Computed values

binary-encounter-Bethe (BEB) theory on G0W0 levels//ωB97X-D3(BJ) run on gaseous SiBr3I, name: tribromoiodosilane (remark: not checked against measurements) finished: electron impact energy at maximum σ_ion = 59 eV
RPBE//rev-vdW-DF2 run on the reaction HCOOH* → COOH* + H* on Ir(211) precovered with 1.6 acac per nm², 1.82 nm² cell, acac: acetylacetonate (remark: the layer has a lower arrangement that the search missed; counts from the reactant's rearranged layer; the top may be too high, as its layer is in a higher form than the reactant's; the search may have missed a lower arrangement of the layer) finished: reverse barrier height, Eb,rev, from products at infinite separation on the surface = 1.50 eV
r2SCAN run on β-silicon nitride, C atom occupying a Si lattice site adjacent to a C atom occupying a Si lattice site, N↑ − N↓ equivalent to 1 μB at q = +1 and 0 μB at q = 0, higher-lying local minimum at q = 0 (remark: the pair isn't bound at some charges) finished: total mass-weighted distortion ΔQ (+1/0) = 1.04 amu^½ Å, largest single-atom relaxation between charge states +1 and 0 = 0.16 angstrom
r²SCAN with half a core hole run on a-InGaZnO4 at a low density of 5.53 g/cm³, O atom (neighbours Ga at 1.82 Å (which has 4 O), Ga at 1.86 Å (4 O), Zn at 2.02 Å (4 O); 2.41 Å from the defect) at an O vacancy (charge +2; the missing O was bonded to 3 Ga and 1 Zn; nearest metals Ga at 2.1 Å, Zn at 2.3 Å, Ga at 2.4 Å, Ga at 2.4 Å and Ga at 3.1 Å), broadening of 1 eV, energy axis shifted so the ZnO peak matches experiment (remark: not checked against measurements; a learned potential made the glass) finished: O K-edge peak absorption cross section (single peak) = 1.23 Mb
r2SCAN run on amorphous GaZnO_x (Ga/Zn = 1/5), O atom (bonded to 1 Ga and 3 Zn; 2.73 Å from the defect) at an O vacancy (charge 0; the missing O was bonded to 5 Zn; nearest metals Zn at 1.9 Å, Zn at 2.0 Å, Zn at 2.1 Å, Zn at 2.4 Å and Zn at 2.6 Å) (remark: such values missed their lab check; a learned potential made the glass) finished: ¹⁷O quadrupolar coupling constant C_Q = -3.16 MHz, EFG tensor asymmetry = 0.34
HSE06 run on an O vacancy near the interface of amorphous HfO2 on amorphous SiO2, 0.8 Å into the amorphous SiO2 from interface 1 (remark: one site in one model; shallow levels aren't counted; a nearby site is lower; a lower state of another sort isn't counted; includes a wider rearrangement of the stack) finished: energetically favored charge state with the Fermi level at the top of the valence band of amorphous HfO2 = 2 e, stable charge q with the Fermi energy at the amorphous HfO2 conduction-band edge = -2 e
r2SCAN run on additional C atom in a-Al60Ti40, in one cell, at the highest saddle of the easiest endless path, with nearby atoms Al 1.94, Ti 2.01, Ti 2.01, Ti 2.07, Al 2.13 Å away (remark: a learned potential made the glass; no mode is imaginary here, as the unstable one also moves the host) finished: vibrational frequency ν_min of C (lowest of 3 modes, fixed host) = 342 cm^-1, frozen-host C vibrational frequency ν2 (second of three in ascending order) = 490 cm^-1, C vib. freq. (highest of 3, fixed host) = 679 cm^-1
r2SCAN run on amorphous indium gallium zinc oxide with an atomic ratio of In:Ga:Zn = 2:3:1, O atom (bonded to 1 In and 2 Ga; 3.93 Å from the defect) at an O vacancy (charge +2; the missing O was bonded to 3 In; nearest metals In at 2.2 Å, In at 2.4 Å, In at 2.7 Å, Ga at 2.8 Å and Zn at 3.3 Å) (remark: not checked against measurements; a learned potential made the glass; without the cell's charged background, about 0.2 eV higher per unit of positive charge; with the core hole its sign may differ) finished: initial-state oxygen 1s core-electron binding energy minus its mean value in the film without defects = 0.09 eV, initial-state O 1s core-level binding energy shift relative to the same atom in the defect-free structure = -0.17 eV
PBEsol run on adsorbate-free Ru(0001), band of the S-C stretch of CH2 bonded to C and S (one mode per cell) at the reacting site after the step EtSH → SEt* + H* (EtSH dissociates at a bond to H), slab model with a cell area of 1.0 nm² (remark: such values missed their lab check in r2SCAN+rVV10; the product may have lower forms) finished: ν̃_harm = 628 cm^-1
LAK on r²SCAN geometries run on amorphous indium gallium zinc oxide with an atomic ratio of In:Ga:Zn = 10:1:1, In atom (with a share of the trapped electrons; neighbours O at 2.17, 2.17, 2.21 and 2.22 Å; nearest metal In at 2.96 Å; 1.8 Å from the defect) at an O vacancy holding one H (charge -1; as H on metal; the missing O was bonded to 3 In; nearest metals In at 1.8 Å, In at 2.2 Å, In at 2.2 Å, In at 2.9 Å and In at 3.6 Å) (remark: such values missed their lab check, which had only other elements; a learned potential made the glass; it may ionize in a larger cell; metals trap two of the electrons, and in HSE06 such forms are almost never as stable as charge +1) finished: indium-115 quadrupolar coupling C_Q = 258 MHz, EFG tensor asymmetry = 0.72
HSE06 run on sapphire (alumina), Ca atom occupying an Al lattice site adjacent to a Hf atom occupying an Al lattice site, charge -1, spin 1/2, about C3 symmetry, nucleus: Ca with 6 O at 2.09 to 2.29 Å, part of the defect, 2.83 Å from the atom with the most spin finished: calcium-43 NQCC = -4.04 MHz, asymmetry parameter of the electric-field-gradient (EFG) tensor = 0.00, Voronoi spin population of the atom = 0.060 electrons, PAW-sphere s spin population of the atom = 0.003 electrons, Nd↑ − Nd↓ in the atom's PAW sphere = 0.047 electrons
TASK on r²SCAN geometries run on SiC (polytype 3C, space group F-43m, dopant S, Si-site dopant occupancy 6.25%, concentration 3.0×10²¹ cm⁻³), neutral dopants in a periodic supercell, lattice constants fixed at the undoped r2SCAN values, 3m site symmetry, without SOC (remark: not checked against measurements; another form is close in energy, and other methods may prefer it; the conduction band edge is ill-defined) finished: E(lowest split CBM level, doped) − E_CBM(undoped) = -1.914 eV, spectral weight of the lowest level formed by splitting of the conduction band edge Ec = 8 %, energy of the second-lowest split conduction-band-edge level in the doped crystal relative to the undoped edge = -1.129 eV, spectral weight of the second-lowest level formed by splitting of the conduction band edge Ec = 7 %, doping-induced conduction band edge shift ΔEc for the third split level from the bottom = 0.095 eV, spectral weight of the third-lowest level into which the conduction band edge splits = 65 %
r²SCAN+rVV10 run on Tb-doped, O-deficient tetragonal Hf0.5Zr0.5O2 (P42/nmc) with Tb on 6.25% of cation sites and compensating vacancies on 1.56% of O sites, cell and ions relaxed to zero stress, single Hf15Zr15Tb2O63 SQS cell (remark: this method missed its lab check; functionals disagree widely) finished: average low-frequency dielectric constant at constant strain = 47.2, lowest principal clamped static permittivity ε^S = 20.9, ε2^S (static, ε1^S ≤ ε2^S ≤ ε3^S, principal values) = 54.5, largest principal static dielectric constant at fixed strain = 66.3
transition-state theory on ωB97M-V//r²SCAN+rVV10 with a CCSD(T) cluster correction run on Ge(001)-(2×1)-H surface, reaction GeH3SiH3(g) + H* → SiH3* + GeH4(g) (exchange with a surface group; the molecule's Si atom gives one of its own H atoms to the leaving group, and takes the surface's) at a surface Ge atom, 2.56 nm² simulation cell (remark: not checked against measurements; a higher saddle may lie on the way; a lower path may exist) finished: log rate (base 10, s⁻¹ per free site) with the gas at 1 Torr as the initial state, at 300 °C = -14.2, log rate (base 10, s⁻¹ per free site) with the gas at 1 Torr as the initial state, at 400 °C = -11.6, log rate (base 10, s⁻¹ per free site) with the gas at 1 Torr as the initial state, at 500 °C = -9.7, log10 k (s⁻¹) for barrier crossing from the adsorbed state, 300 °C = -7.0, log10 k (s⁻¹) for barrier crossing from the adsorbed state, 400 °C = -3.9, log10 k (s⁻¹) for barrier crossing from the adsorbed state, 500 °C = -1.6
r²SCAN + Landauer transport run on Si at the Σ9 (114)[1-10] symmetric tilt grain boundary in fcc Cu, substituting for Cu, 0.92 solute atoms per nm² (remark: this method missed its lab check on pure metals' clean boundaries; a lower structure may exist; may not be converged) finished: solute-induced increase in specific grain boundary resistance = 0.041 fΩ m², resistance-area product = 0.159 fΩ m², average electron reflection coefficient = 15.2 %, Landauer G/A = 0.9594 ×10¹⁵ S/m²
r²SCAN ΔSCF on r²SCAN+rVV10 geometries run on aminated m-HfO2(001) (3.8 μ-NH2 nm⁻², 3.8 μ-OH nm⁻²), C atom (bonded to 3 H and C) of intact adsorbed EtOH, surface coverage 0.95 nm⁻² (remark: not checked against measurements; the surface is metastable, as it has a lower form) finished: C 1s chemical shift relative to C bonded to 3 H and C in gas-phase EtOH = -0.27 eV, initial-state part of the C 1s shift (relative to C bonded to 3 H and C in gaseous EtOH) = 0.80 eV, final-state (screening) part of the C 1s shift (relative to C bonded to 3 H and C in gaseous EtOH) = -1.07 eV